Calculated properties

HgZnS2 (space group P-4m2) | DFT-r2SCAN | Hg 5d orbital occupancy per atom 10 | mean energy of the filled mercury 5d states measured from the valence band edge -6.42 eV | Zn 3d orbital occupancy per atom 10 | mean energy of the filled zinc 3d states measured from the valence band edge -6.39 eV | S 3p orbital occupancy per atom 5.1 | mean energy of the filled sulfur 3p states measured from the valence band edge -2.74 eV
AlTiV (space group P63/mmc) | DFT-r2SCAN | avg. Bader charge (Ti) 0.89 e | avg. Bader charge (V) -0.27 e | avg. Bader charge (Al) -0.62 e
AsN2V4Zn (space group P-6m2) | DFT-r2SCAN | resistivity × MFP, worst axis 45.7 ×10⁻¹⁶ Ω m²
Fr3VCl6·4H2O (space group Immm) | r²SCAN+U | unsigned quadrupole coupling constant (QCC) of O 8.79 MHz | O NQR frequency ν_NQR (highest line) 2.51 MHz | main component V_zz of the EFG tensor at H 3.14 ×10²¹ V/m² | η of the EFG at H 0.15 | unsigned quadrupole coupling constant (QCC) of H 0.217 MHz | H NQR frequency ν_NQR (highest line) 0.171 MHz
Fe2Ni (space group Cmcm) | DFT-r2SCAN | avg. Bader vol. (Fe) 11.2 Å³ | avg. Bader vol. (Ni) 12.3 Å³
As2Fr2S6Sn (space group P-3m1) | r²SCAN+rVV10 | avg. Bader vol. (Fr) 40.0 Å³ | avg. Bader vol. (Sn) 15.2 Å³ | avg. Bader vol. (As) 20.8 Å³ | avg. Bader vol. (S) 29.5 Å³
K3NpO4 (space group P2/c) | r²SCAN shifted to the HSE06 gap | absorption threshold for vertical transitions at α = 1 μm⁻¹ 3.18 eV | computed onset energy in excess of the band gap E_g 0.04 eV | absorption threshold for vertical transitions at α = 10 μm⁻¹ 3.61 eV | linear absorption coefficient (direct transitions, 589 nm) 0.00 per μm | maximum theoretical PV efficiency for a 0.5-micrometer-thick absorber (direct absorption only) 2.6 %
InPd6W (space group P4/mmm) | DFT-r2SCAN | logarithmic volume derivative of the magnetic moment 3.95 | inverse volume compressibility 189 GPa
MnNbTi (space group Imma) | DFT-r2SCAN | avg. Bader charge (Ti) 1.14 e | avg. Bader charge (Nb) -0.29 e | avg. Bader charge (Mn) -0.85 e
C12H12AgCuN3O7 (space group P-1) | DFT-HSE06 | computed minimum direct energy gap 3.73 eV
Ag2Cr2S6Sn (space group C2/m) | r²SCAN shifted to the HSE06 gap | computed onset energy in excess of the band gap E_g 0.28 eV | absorption threshold for vertical transitions at α = 10 μm⁻¹ 2.90 eV | linear absorption coefficient (direct transitions, 589 nm) 0.00 per μm | maximum theoretical PV efficiency for a 0.5-micrometer-thick absorber (direct absorption only) 7.6 %
sodalite-type Be3ClLi4O12P3 | DFT-HSE06 | computed minimum direct energy gap 8.17 eV | computed fundamental gap including spin–orbit effects 8.16 eV
TaTe8Zr3 (space group R-3m) | r²SCAN+rVV10 | interband imaginary permittivity ε″ at 3 eV 5.6 | interband imaginary permittivity ε″ at 5 eV 9.8
AgS2Y (space group P2/m) | DFT-r2SCAN | main component V_zz of the EFG tensor at Ag 6.92 ×10²¹ V/m² | η of the EFG at Ag 0.88
L21 AlPd2Ti | DFT-r2SCAN | Pd 4d orbital occupancy per atom 9.3 | occupied Pd 4d band center relative to the Fermi level -3.98 eV | Ti 3d orbital occupancy per atom 2.7 | occupied Ti 3d band center relative to the Fermi level -2.43 eV | Al 3p orbital occupancy per atom 2.5 | occupied Al 3p band center relative to the Fermi level -3.41 eV
Ba3BiO6Rb (space group R-3c) | DFT-r2SCAN | effective mass of electrons 0.56 m_0